First-principles data

We ran detailed balance with unit sticking on rev-vdW-DF2 on Al(CH3CH(CH2)CH3)2Cp adsorbed on Al-terminated Al3Ta(110) (remark: this method missed its lab check on binding energies; some starts fell apart, so it may be short-lived) and found that its log10 of the thermal desorption rate constant k_des in s⁻¹ at 200 °C is 8.4, its log10 of the thermal desorption rate constant k_des in s⁻¹ at 300 °C is 10.3 and its log10 of the thermal desorption rate constant k_des in s⁻¹ at 400 °C is 11.6. When cleavage of the GeH2–vinyl bond upon electron attachment to the isolated molecule to give the GeH2⁻ anion and C2H3 is calculated with r2SCAN-D4//ωB97X-D3(BJ) (remark: not checked against measurements), the thermodynamic threshold (T = 0 K) is 1.32 eV. When arsenic replacing tellurium at the intrinsic stacking fault on the (111) plane in cadmium telluride (space group F-43m, cubic) (q = -1) is calculated with HSE06 on r2SCAN geometries (remark: not checked against measurements), the dopant segregation energy at the site closest to the fault plane, taken from the side of the polar fault with the lower dopant energy, negative values meaning segregation is favored is 0.023 eV and the minimum segregation energy over sites near the planar fault, for the side of the polar fault on which the defect has the lower energy, negative if bound to the fault is 0.007 eV. When the reaction O-H* + Ru(EtCp)(NC4H4) → O-Ru(EtCp)* + pyrrole (Ru(EtCp)(NC4H4) = (ethylcyclopentadienyl)(pyrrolyl)ruthenium) on model native oxide of W: a-WO3, 4.1 OH nm⁻² (1.46 nm² periodic slab, gas held at 10 Pa) is calculated with transition-state theory on HSE06-D3(BJ)//r2SCAN+rVV10 (remark: not checked against measurements; one patch of a glass that a learned potential made), the Arrhenius activation energy for desorption of the gaseous product at 250 °C is 0.72 eV and the decadic logarithm of the rate constant for release of the gaseous product from the surface in s⁻¹ at 250 °C is 10.7. We ran ωB97X-D3(BJ) on gaseous NsBu2⁺ (singlet, rearranged, cation of: di-sec-butylaminyl radical) and found that its minimum internuclear distance r_min(C–H) is 1.097 angstrom, its shortest C-C distance is 1.495 Å and its minimum internuclear distance r_min(C–N) is 1.287 angstrom. We ran ωB97M-V/SMD//B3LYP-D4 with no outer waters on the displacement of one H2O from [Cu(H2O)6]²⁺(aq) by C2F3O2⁻(aq) to form [Cu(C2F3O2)(H2O)5]⁺(aq) (ligand, in any protonation state: trifluoroacetate) (remark: this method missed its lab check; the method's mean absolute error on like measurements is 8.1 log units) and found that its log10 of the association constant at 25 °C is 4.7 and its ΔG°_rxn(25 °C) is -26.9 kJ/mol. We ran ωB97X-D3(BJ) on gaseous Nb(CH3)3Cl and found that its dipole moment is 2.04 D. When chlorine-modified β-Si3N4(10-10), obtained from the clean surface by replacing 0.8 N/nm² with 3 Cl apiece (1.32 nm² slab cell) is calculated with r2SCAN+rVV10 (remark: a rebuilt layer, which a real surface needn't reach), the highest occupied state of the slab's upper half relative to the vacuum level is -6.42 eV and the CBM of the slab's upper half vs. vacuum is -3.03 eV. We ran r²SCAN on a Ga atom (bonded to 4 O at 1.86 to 1.91 Å) in amorphous In-Ga-Zn oxide (In:Ga:Zn = 2:1:1) (defect-free, quenched sample 2) (remark: such values missed their lab check; a learned potential made the glass) and found that its quadrupole interaction constant C_Q of the ⁷¹Ga nucleus is 21.1 MHz and its quadrupole asymmetry parameter η is 0.31. When the complex formed by the O self-interstitial and H in an interstitial position in alpha-quartz silica (M_tot = 1 μ_B at q = 0, M_tot = 0 μ_B at q = -1, metastable state at q = 0) is calculated with HSE (remark: such energies were too low in their lab check), the vertical luminescence energy for conduction-band electron capture, initial defect charge 0 is 2.82 eV, the vertical photoionisation energy for electron release from charge state -1 is 6.87 eV, the Eem for hole capture at q = -1 (vertical, if radiative) is 0.96 eV and the vertical absorption energy for exciting a valence band electron to the defect at charge 0 is 5.00 eV. When an O atom (bonded to 1 In, 2 Ga and 1 Zn; 3.35 Å from the defect) at an O vacancy (charge 0; the missing O was bonded to 1 In, 2 Ga and 1 Zn; nearest metals Ga at 1.6 Å, In at 1.7 Å, Ga at 2.1 Å, Zn at 2.5 Å and Zn at 3.6 Å) in amorphous In-Ga-Zn oxide (In:Ga:Zn = 1:2:1) is calculated with LAK on r2SCAN geometries (remark: such values missed their lab check; a learned potential made the glass; the sign means little, as η is near 1), the ¹⁷O C_Q is -1.80 MHz. When the reaction B2H6(g) → BH3* + BH3(g) (dissociative adsorption) at the two atoms of one dimer (bare Si and bare Si) on otherwise Br-terminated Si(001)-(2×1) (in-plane supercell area 2.36 nm²) is calculated with HSE06-D3(BJ)//r2SCAN+rVV10 (remark: not checked against measurements), the reactant adsorption energy (negative if bound) is -0.53 eV and the energy of the separated products relative to the separated reactants is -0.09 eV. We ran ωB97M-V//ωB97X-D3(BJ) on the gas-phase dissociation GaMe2(O2CH) → GaMe(O2CH) + CH3 (remark: not checked against measurements) and found that its ΔE_diss(0 K) is 3.34 eV. When a surface Ru atom (bonded to 9 Ru, and to C of the adsorbate; level with the adsorbate-free surface's top heavy atom; one of 3 alike) beside the adsorbed product of the step Pt(MeCp)Me3 → C9H15Pt* + H* (Pt(MeCp)Me3 dissociates at a C-H bond of the ring's methyl) on clean Ru(0001) (adsorbate coverage of 0.99 per nm²) is calculated with r2SCAN ΔSCF on r2SCAN+rVV10 geometries (remark: its lab check passed, but had no case like this; the product may have lower forms), the Ru 3d5/2 binding energy (referenced to the Fermi level, calibrated to one measured line) is 279.70 eV, the Ru 3d5/2 binding energy shift relative to the substrate peak is -0.29 eV, the Ru 3d5/2 initial-state shift vs. the substrate line is -0.27 eV and the final-state term of ΔEB(Ru 3d5/2) relative to the substrate peak is -0.02 eV. We ran r2SCAN+rVV10 on the etch step *GaF2 + HF(g) → *GaF2-F + H (on 1 O) (HF splitting its H-F bond; once the site has reacted with 2 HF) on bare amorphous InGaZnO4 (1.16 nm² cell) (remark: not checked against measurements; a surface atom is also pulled from its site; one patch of a glass that a learned potential made; other bonds change too; the product isn't quite the equation's) and found that its reaction energy from the separated reactants to the product is -0.54 eV. We ran LDA on r2SCAN+rVV10 geometries on a w-Al0.67Sc0.33N(0001) capacitor (Al(111) electrodes, shorted, V = 0) (8 cation planes thick, ordered alloy with zigzag chains of the rarer cation, fcc Al strained to fit the film, abrupt single-domain model, with 1/3 O added for each outermost cation at its top interface, at the bottom electrode) (remark: the same calculation in r2SCAN+rVV10 missed its lab check; an electrode reconstructed; includes any change in the interface's bonding) and found that its electron barrier change ΔΦn upon polarization switching (away from the electrode minus toward it) is -0.05 eV.